Task: estimate the DFT (PBEsol) result for ordered Mg₀.₅Zn₀.₅Se₀.₅Te₀.₅ in #160.
Answer: lowest zone-center optical phonon frequency (negative if imaginary) 46.98 cm^-1, direction-averaged optical dielectric constant 6.630 and directionally averaged long-wavelength refractive index 2.575

Task: estimate the GFN1-xTB (tight binding) result for ordered Sn₀.₂Si₀.₈C in #160 (under 12 GPa pressure).
Answer: lowest zone-center optical phonon frequency (negative if imaginary) 84.97 cm^-1

Task: estimate the PET-OMAD-S (machine-learned potential) result for GaAl2SbAs2 in P3m1.
Answer: lowest zone-center optical phonon frequency (negative if imaginary) 51.41 cm^-1

Q: What does DFT-LDA give for chalcopyrite ZnGeAs₂ (under uniaxial strain of +1.5% in the [001] direction, other dimensions fixed)?
A: The lowest zone-center optical phonon frequency (negative if imaginary) is 70.25 cm^-1.

Q: What does DFT-LDA give for wurtzite CdS ((0001) plane strained biaxially by -2.4%, remaining dimensions unchanged)?
A: The lowest zone-center optical phonon frequency (negative if imaginary) is 32.90 cm^-1.

Q: What does MACE-MPA-0 (machine-learned potential) give for Y₄PO₄I in #12?
A: The lowest zone-center optical phonon frequency (negative if imaginary) is -52.00 cm^-1.

Q: What does GFN1-xTB (tight binding) give for zinc blende CuCl (+1.5% (110) biaxial strain)?
A: The lowest zone-center optical phonon frequency (negative if imaginary) is 210.3 cm^-1.

Task: estimate the PBE+D3(BJ) result for PbCl2-type BaCl₂.
Answer: lowest zone-center optical phonon frequency (negative if imaginary) 34.37 cm^-1, direction-averaged optical dielectric constant 3.268 and directionally averaged long-wavelength refractive index 1.808
Experimentally, it has a refractive index of 1.73 (α, at 589 nm).

Task: estimate the MACE-MPA-0 (machine-learned potential) result for VWN₂ in #164.
Answer: lowest zone-center optical phonon frequency (negative if imaginary) 124.3 cm^-1

Task: estimate the PET-OMat-S (machine-learned potential) result for La2ZnSiO6 in P4/mmm.
Answer: lowest zone-center optical phonon frequency (negative if imaginary) -210.1 cm^-1

Q: What does DFT (PBE) give for cotunnite-type SrH₂ (-2.4% (001) biaxial strain)?
A: The lowest zone-center optical phonon frequency (negative if imaginary) is 76.80 cm^-1, the direction-averaged optical dielectric constant is 4.133 and the directionally averaged long-wavelength refractive index is 2.033.

Q: What does PET-OMat-S (machine-learned potential) give for SrLa₂FeO₆ in #148?
A: The lowest zone-center optical phonon frequency (negative if imaginary) is -51.57 cm^-1.

Q: What does MACE-MPA-0 (machine-learned potential) give for ordered K₀.₅Li₀.₅NbS₃ in #155?
A: The lowest zone-center optical phonon frequency (negative if imaginary) is -143.1 cm^-1.

Q: What does DFT (PBE) give for Na₂AgSn in #194 (at the lattice parameters of Na₂MgSn)?
A: The lowest zone-center optical phonon frequency (negative if imaginary) is 33.86 cm^-1.

Q: What does MACE-MPA-0 (machine-learned potential) give for LiMg6InO8 in P4/mmm?
A: The lowest zone-center optical phonon frequency (negative if imaginary) is 139.4 cm^-1.

Task: estimate the MACE-MPA-0 (machine-learned potential) result for FeCo₂Ni₄Zn in #25.
Answer: lowest zone-center optical phonon frequency (negative if imaginary) 133.5 cm^-1

Task: estimate the DFT (PBE) result for NaLiBi2O6 in R3.
Answer: lowest zone-center optical phonon frequency (negative if imaginary) 146.4 cm^-1

Task: estimate the PET-OMat-S (machine-learned potential) result for LiY₃Pd₂Mg₂ in #166.
Answer: lowest zone-center optical phonon frequency (negative if imaginary) 61.70 cm^-1

Q: What does DFT (PBEsol) give for NaAlH₄ in #137?
A: The lowest zone-center optical phonon frequency (negative if imaginary) is -369.5 cm^-1.

Q: What does DFT (PBE) give for LaScO₃ in #156?
A: The lowest zone-center optical phonon frequency (negative if imaginary) is 127.1 cm^-1.

Q: What does PBE+D3(BJ) give for 1T-PtTe₂ (-2% (101̄0) biaxial strain)?
A: The lowest zone-center optical phonon frequency (negative if imaginary) is 103.3 cm^-1.

Task: estimate the MACE-MPA-0 (machine-learned potential) result for Ag2CrO4 in Cmcm.
Answer: lowest zone-center optical phonon frequency (negative if imaginary) 32.65 cm^-1

Task: estimate the DFT (PBE) result for GdN in #225 (+0.5% (110) biaxial strain).
Answer: lowest zone-center optical phonon frequency (negative if imaginary) 101.7 cm^-1

Q: What does DFT (PBEsol) give for Al4Sb3N in P-43m (on the lattice of Ga4Sb3N)?
A: The lowest zone-center optical phonon frequency (negative if imaginary) is 59.59 cm^-1.

Task: estimate the SevenNet-l3i5+D3(BJ) (machine-learned potential) result for ZrPtP2F2 in Pm (remark: doubtful: it relaxed to a cell whose proportions differ from the given one's by over 8%).
Answer: lowest zone-center optical phonon frequency (negative if imaginary) 83.00 cm^-1

Q: What does SevenNet-l3i5 (machine-learned potential) give for NaMgSb in #129?
A: The lowest zone-center optical phonon frequency (negative if imaginary) is 59.69 cm^-1.

Q: What does PET-OMAD-S (machine-learned potential) give for ordered K₀.₅Na₀.₅MgAs in #99?
A: The lowest zone-center optical phonon frequency (negative if imaginary) is 86.82 cm^-1.

Task: estimate the DFT (PBEsol) result for ZrSnO₄ in #65 (at the lattice parameters of GeSnO₄).
Answer: lowest zone-center optical phonon frequency (negative if imaginary) -170.8 cm^-1

Task: estimate the PBE+D3(BJ) result for HfZrSe4 in P-3m1 (+0.75% biaxial strain in the (0001) plane).
Answer: lowest zone-center optical phonon frequency (negative if imaginary) 26.50 cm^-1

Q: What does DFT-LDA give for α-PbO in P4/nmm (-0.5% biaxial strain in the (001) plane)?
A: The lowest zone-center optical phonon frequency (negative if imaginary) is 87.11 cm^-1.

Task: estimate the PET-OMAD-S (machine-learned potential) result for Si9C in Cm.
Answer: lowest zone-center optical phonon frequency (negative if imaginary) 117.6 cm^-1

Q: What does PBE+D3(BJ) give for 1T-NiTe₂ in #164 (+0.75% (101̄0) biaxial strain)?
A: The lowest zone-center optical phonon frequency (negative if imaginary) is 79.77 cm^-1.